Computed values

compound	space group	method	first-stage gravimetric O₂ release capacity [%]
ZrSnO₄	P2/c	r²SCAN	11.7